Calculated properties

OH-terminated amorphous SiO2 (4.1 OH nm⁻²), reaction O-H* + HfCp(NMe2)3 → O-Hf(C5H5)(NMe2)2* + HNMe2 (HfCp(NMe2)3 = (cyclopentadienyl)tris(dimethylamido)hafnium) at a full inhibitor layer of butanoic acid (bound by nPrCOOH + OH* → C4H7O2* + H2O; 3.4 per nm²), less one molecule per cell,, slab cell with a surface area of 1.45 nm² by rev-vdW-DF2//r²SCAN+rVV10 (remark: not checked against measurements; from a constrained structure, not a true saddle; one patch of a glass that a learned potential made; the slab has a lower form) => ETS relative to the separated reactants -1.35 eV, inhibitor-induced shift in transition-state energy (inhibited minus uninhibited surface, each at its best site) 0.11 eV
clean W(110), reaction Hf(NMe2)4 → C8H23HfN4* + H* (by C-H scission; Hf(NMe2)4 = tetrakis(dimethylamido)hafnium) at a full inhibitor layer of ethanethiol (bound by EtSH → C2H5S* + ½ H2; 6.1 per nm²), slab cell with a surface area of 1.48 nm² by rev-vdW-DF2//r²SCAN+rVV10 (remark: not checked against measurements; the inhibitors move aside, over an unknown barrier) => ETS relative to the separated reactants 2.09 eV, activation barrier relative to the adsorbed state 2.52 eV, inhibitor-induced shift in transition-state energy (inhibited minus uninhibited surface, each at its best site) 5.13 eV
bare Ru(0001), reaction Hf(NMe2)4 → C8H23HfN4* + H* (by C-H scission; Hf(NMe2)4 = tetrakis(dimethylamido)hafnium) at a full inhibitor layer of methanethiol (bound by MeSH → CH3S* + ½ H2; 6.3 per nm²), less one molecule per cell,, 1.57 nm² cell by r²SCAN+rVV10 (remark: not checked against measurements; the inhibitors move aside, over an unknown barrier) => ETS relative to the separated reactants 0.09 eV, activation barrier relative to the adsorbed state 0.86 eV, inhibitor-induced shift in transition-state energy (inhibited minus uninhibited surface, each at its best site) 3.66 eV, E(adsorbed products) − E(separated reactants) -0.34 eV
a-Si3N4 with 4.3 NH2/nm² and 4.3 NH/nm², reaction N-H* + Mo(NMe2)4 → N-Mo(NMe2)3* + HNMe2 (Mo(NMe2)4 = tetrakis(dimethylamido)molybdenum) at a full inhibitor layer of acetylacetone (enol) (bound by Hacac + NH2* → C5H7O2* + NH3; 3.4 per nm²), less one molecule per cell,, slab cell with a surface area of 1.16 nm² by optB88-vdW//r²SCAN+rVV10 (remark: not checked against measurements; its edge-sharing tetrahedra may be unusually reactive; one patch of a glass that a learned potential made; the slab has a lower form) => ETS relative to the separated reactants 2.45 eV, activation barrier relative to the adsorbed state 3.70 eV, inhibitor-induced shift in transition-state energy (inhibited minus uninhibited surface, each at its best site) 2.72 eV, E(separated products) − E(separated reactants) 0.79 eV